At the Meep, on r2SCAN with the gap of HSE06 level, Th4TiGe4MoN14 (Cm) shows a metalens zone efficiency at 532 nm of 68 %.
At the Meep, on r2SCAN with the gap of HSE06 level, beta-TeO2 (Pbca) shows a metalens zone efficiency at 532 nm of 37 %.
According to Meep, on r2SCAN with the gap of HSE06, YN (F-43m) has a metalens zone efficiency at 532 nm of 63 %.
At the Meep, on r2SCAN with the gap of HSE06 level, zinc-blende LaN shows a metalens zone efficiency at 532 nm of 80 %.
At the Meep, on r2SCAN with the gap of HSE06 level, LiBaAlTe3 (Cmcm) shows a metalens zone efficiency at 532 nm of 45 %.
At the Meep, on r2SCAN+rVV10 with the gap of HSE06 level, La2ThO4Te (P4/mmm) shows a metalens zone efficiency at 532 nm of 62 %.
At the Meep, on r2SCAN with the gap of HSE06 level, SiSe2 (I-42d) shows a metalens zone efficiency at 532 nm of 66 %.
At the Meep, on r2SCAN+rVV10 with the gap of HSE06 level, YAlS3 (Ama2) shows a metalens zone efficiency at 532 nm of 44 %.
At the Meep, on r2SCAN with the gap of HSE06 level, TlBiHfTiO6 (R3m) shows a metalens zone efficiency at 532 nm of 57 %.
According to Meep, on r2SCAN with the gap of HSE06, Pb2HfGeO6 (R3m) has a metalens zone efficiency at 532 nm of 54 %.
At the Meep, on r2SCAN with the gap of HSE06 level, SrLaTiTaO4N2 (P1) shows a metalens zone efficiency at 532 nm of 72 %.
At the Meep, on r2SCAN with the gap of HSE06 level, SrLaTiN3 (C2/c) shows a metalens zone efficiency at 532 nm of 70 %.
At the Meep, on r2SCAN with the gap of HSE06 level, Tl2TiTa2WO11 (C2/c) shows a metalens zone efficiency at 532 nm of 79 %.
At the Meep, on r2SCAN with the gap of HSE06 level, Al4SeS5 (C2) shows a metalens zone efficiency at 532 nm of 70 %.
At the Meep, on r2SCAN with the gap of HSE06 level, Tl2Ta3NbO11 (C2/c) shows a metalens zone efficiency at 532 nm of 66 %.
According to Meep, on r2SCAN with the gap of HSE06, AgBiHfTiO6 (R3) has a metalens zone efficiency at 532 nm of 48 %.
According to Meep, on r2SCAN with the gap of HSE06, spinel CdAl2S4 (Fd-3m) has a metalens zone efficiency at 532 nm of 59 %.
At the Meep, on r2SCAN with the gap of HSE06 level, orthorhombic ZnGeN2 shows a metalens zone efficiency at 532 nm of 46 %.
According to Meep, on r2SCAN with the gap of HSE06, ZrTiNb2O6N2 (P-1) has a metalens zone efficiency at 532 nm of 63 %.
At the Meep, on r2SCAN+rVV10 with the gap of HSE06 level, YAlSe2S (Pnma) shows a metalens zone efficiency at 532 nm of 79 %.
At the Meep, on r2SCAN with the gap of HSE06 level, LiNb13O33 (C2/m) shows a metalens zone efficiency at 532 nm of 41 %.
According to Meep, on r2SCAN with the gap of HSE06, TiWO5 (P21/c) has a metalens zone efficiency at 532 nm of 58 %.